First-principles data

crystal; space group; system; method; remark; result
diamond cubic Si; Fd-3m; C on Si's site next to interstitial N, net spin 0 μB at charge +1 and 1 μB at charge 0; HISS; "other motions may carry the capture; the carrier changes its orbital on the way; such barriers missed their lab check, and real ones can be far lower"; Marcus capture barrier (electron capture at charge +1) 0.32 eV
β-Ga2O3; C2/m; point defect P_{O}, 3-fold Ga-coordinated O site, mean distance 1.91 Å, total magnetic moment 0 μB for q = +1 and 1 μB for q = 0, metastable configuration for q = +1; HISS; "a lower electronic state was found; one charge is never the lowest (negative U); other motions may carry the capture; one vibration describes it poorly; the host also self-traps holes; from an extrapolated curve; such barriers missed their lab check, and real ones can be far lower"; Marcus capture barrier (hole capture at charge 0) 0.12 eV